DFT results

RPBE + dilute-defect thermodynamics predicts that TiSi (Pnma) (0.2 at.% excess Ti) (remark: the same calculation in r2SCAN missed its lab check on diffusion in compounds) has a total effective barrier to diffusion via V_Si in the a direction at 300 °C, formation and migration included of 3.21 eV, a total effective barrier to diffusion via V_Ti in the a direction at 300 °C, formation and migration included of 6.89 eV, an effective activation energy for divacancy-mediated diffusion along the a axis at 300 °C (formation + migration) of 5.21 eV and a Q_eff (E_f + Em) for diffusion via Si interstitials, ∥ a, 300 °C of 6.16 eV.

r2SCAN + dilute-defect thermodynamics predicts that Hf2Si (I4/mcm) (0.2 at.% excess Hf) (remark: this method missed its lab check on diffusion in compounds; a lower path may exist) has a Q_eff for basal-plane diffusion via Si vacancies at 300 °C, E_f + Em of 6.83 eV, a Q_eff ⊥ c (300 °C, Hf antisite-vacancy pair, formation + migration) of 5.93 eV, a Q_eff ⊥ c (300 °C, Si antisite-vacancy pair, formation + migration) of 13.27 eV, an effective activation energy for divacancy-mediated diffusion in the basal plane at 300 °C (formation + migration) of 6.75 eV, a Q_eff (E_f + Em) for diffusion via Hf interstitials, ⊥ c, 300 °C of 6.72 eV and a Q_eff (E_f + Em) for diffusion via Si interstitials, ⊥ c, 300 °C of 8.61 eV.

PBEsol + dilute-defect thermodynamics predicts that HfSi2 (Cmcm) (0.2 at.% excess Hf) (remark: the same calculation in r2SCAN missed its lab check on diffusion in compounds) has an Ea,eff(V_Si, ∥b, 300 °C), formation + migration of 1.75 eV, an apparent b-axis diffusion activation energy at 300 °C, Hf antisite–vacancy complex mechanism, formation plus migration of 2.69 eV and a Q_eff for Si interstitial-mediated diffusion, ∥ b, 300 °C (E_f + Em) of 5.66 eV.

r2SCAN + dilute-defect thermodynamics gives Ta2Si (I4/mcm) (0.2 at.% excess Si) (remark: this method missed its lab check on diffusion in compounds; a lower path may exist) a Q_eff for basal-plane diffusion via Si vacancies at 300 °C, E_f + Em of 11.51 eV, a Q_eff ⊥ c (300 °C, Si antisite-vacancy pair, formation + migration) of 4.85 eV, a Q_eff ⊥ c (300 °C, Ta antisite-vacancy pair, formation + migration) of 16.36 eV and a Q_eff (E_f + Em) for diffusion via Si interstitials, ⊥ c, 300 °C of 5.81 eV.

r2SCAN + dilute-defect thermodynamics predicts that NiSi (Pnma) (0.2 at.% excess Si) (remark: this method missed its lab check on diffusion in compounds) has a c-axis effective activation energy for diffusion mediated by Si vacancies at 300 °C, E_f + Em of 4.13 eV, an Ea,eff for Ni_i-mediated diffusion along [001] at 300 °C (formation + migration) of 4.60 eV and an Ea,eff for Si_i-mediated diffusion along [001] at 300 °C (formation + migration) of 2.83 eV.

PBEsol + dilute-defect thermodynamics predicts that Ti5Si3 (P6_3/mcm) (0.2 at.% excess Ti) (remark: the same calculation in r2SCAN missed its lab check on diffusion in compounds) has a c-axis effective activation energy for diffusion mediated by Si vacancies at 300 °C, E_f + Em of 3.44 eV, a c-axis effective activation energy for diffusion mediated by Ti vacancies at 300 °C, E_f + Em of 4.98 eV, an apparent c-axis diffusion activation energy at 300 °C, Ti antisite–vacancy complex mechanism, formation plus migration of 3.20 eV, an effective diffusion activation energy parallel to c at 300 °C, divacancy mechanism, including formation and migration terms of 5.13 eV, an Ea,eff for Si_i-mediated diffusion along [001] at 300 °C (formation + migration) of 4.85 eV and an Ea,eff for Ti_i-mediated diffusion along [001] at 300 °C (formation + migration) of 2.51 eV.

PBEsol + dilute-defect thermodynamics predicts that VSi2 (P6_222) (0.2 at.% excess V) (remark: the same calculation in r2SCAN missed its lab check on diffusion in compounds) has a c-axis effective activation energy for diffusion mediated by Si vacancies at 300 °C, E_f + Em of 2.26 eV, an Ea,eff for Si_i-mediated diffusion along [001] at 300 °C (formation + migration) of 6.13 eV and an apparent activation energy for diffusion parallel to c by the V interstitial mechanism at 300 °C, formation and migration energies combined of 5.51 eV.

PBEsol + dilute-defect thermodynamics predicts that TiSi2 (Cmcm) (0.2 at.% excess Si) (remark: the same calculation in r2SCAN missed its lab check on diffusion in compounds) has a total effective barrier to diffusion via V_Si in the a direction at 300 °C, formation and migration included of 2.25 eV and a Q_eff (E_f + Em) for diffusion via Si interstitials, ∥ a, 300 °C of 4.70 eV.

PBEsol + dilute-defect thermodynamics predicts that PdSi (Pnma) (0.2 at.% excess Si) (remark: the same calculation in r2SCAN missed its lab check on diffusion in compounds) has a total effective barrier to diffusion via V_Si in the a direction at 300 °C, formation and migration included of 3.03 eV and a Q_eff (E_f + Em) for diffusion via Pd interstitials, ∥ a, 300 °C of 4.46 eV.

PBEsol + dilute-defect thermodynamics predicts that YSi (Cmcm) (0.2 at.% excess Si) (remark: the same calculation in r2SCAN missed its lab check on diffusion in compounds; a lower path may exist) has a total effective barrier to diffusion via V_Si in the a direction at 300 °C, formation and migration included of 7.77 eV, a total effective activation energy Qa for diffusion parallel to the a axis by the Si antisite/vacancy defect pair at 300 °C, sum of formation and migration terms of 2.31 eV, an effective activation energy for divacancy-mediated diffusion along the a axis at 300 °C (formation + migration) of 5.65 eV and a Q_eff (E_f + Em) for diffusion via Si interstitials, ∥ a, 300 °C of 2.92 eV.

RPBE + dilute-defect thermodynamics gives LaSi2 (I4_1/amd) (0.2 at.% excess Si) (remark: the same calculation in r2SCAN missed its lab check on diffusion in compounds) a Q_eff for basal-plane diffusion via Si vacancies at 300 °C, E_f + Em of 1.52 eV and a Q_eff ⊥ c (300 °C, La antisite-vacancy pair, formation + migration) of 8.19 eV.

r2SCAN + dilute-defect thermodynamics predicts that ZrSi (Cmcm) (0.2 at.% excess Zr) (remark: this method missed its lab check on diffusion in compounds) has a total effective barrier to diffusion via V_Si in the a direction at 300 °C, formation and migration included of 4.25 eV, a total effective activation energy Qa for diffusion parallel to the a axis by the Zr antisite/vacancy defect pair at 300 °C, sum of formation and migration terms of 4.03 eV, an effective activation energy for divacancy-mediated diffusion along the a axis at 300 °C (formation + migration) of 5.95 eV and a Q_eff (E_f + Em) for diffusion via Si interstitials, ∥ a, 300 °C of 8.14 eV.

PBEsol + dilute-defect thermodynamics predicts that Pt2Si (I4/mmm) (0.2 at.% excess Si) (remark: the same calculation in r2SCAN missed its lab check on diffusion in compounds; a lower path may exist) has a c-axis effective activation energy for diffusion mediated by Si vacancies at 300 °C, E_f + Em of 7.04 eV, an apparent c-axis diffusion activation energy at 300 °C, Pt antisite–vacancy complex mechanism, formation plus migration of 11.54 eV, an apparent c-axis diffusion activation energy at 300 °C, Si antisite–vacancy complex mechanism, formation plus migration of 1.18 eV, an effective diffusion activation energy parallel to c at 300 °C, divacancy mechanism, including formation and migration terms of 4.76 eV and an Ea,eff for Si_i-mediated diffusion along [001] at 300 °C (formation + migration) of 2.46 eV.

RPBE + dilute-defect thermodynamics predicts that Rh2Si (Pnma) (0.2 at.% excess Si) (remark: the same calculation in r2SCAN missed its lab check on diffusion in compounds; a lower path may exist) has a c-axis effective activation energy for diffusion mediated by Si vacancies at 300 °C, E_f + Em of 5.95 eV, an apparent c-axis diffusion activation energy at 300 °C, Rh antisite–vacancy complex mechanism, formation plus migration of 9.47 eV and an effective diffusion activation energy parallel to c at 300 °C, divacancy mechanism, including formation and migration terms of 4.61 eV.

PBEsol + dilute-defect thermodynamics gives W5Si3 (I4/mcm) (0.2 at.% excess W) (remark: the same calculation in r2SCAN missed its lab check on diffusion in compounds; a lower path may exist) a Q_eff for basal-plane diffusion via Si vacancies at 300 °C, E_f + Em of 6.26 eV, a Q_eff ⊥ c (300 °C, Si antisite-vacancy pair, formation + migration) of 7.18 eV, a Q_eff ⊥ c (300 °C, W antisite-vacancy pair, formation + migration) of 5.80 eV and a Q_eff (E_f + Em) for diffusion via W interstitials, ⊥ c, 300 °C of 6.83 eV.

PBEsol + dilute-defect thermodynamics predicts that Ni2Si (Pnma) (0.2 at.% excess Si) (remark: the same calculation in r2SCAN missed its lab check on diffusion in compounds; a lower path may exist) has a c-axis effective activation energy for diffusion mediated by Si vacancies at 300 °C, E_f + Em of 5.02 eV, an apparent c-axis diffusion activation energy at 300 °C, Ni antisite–vacancy complex mechanism, formation plus migration of 8.38 eV and an effective diffusion activation energy parallel to c at 300 °C, divacancy mechanism, including formation and migration terms of 3.79 eV.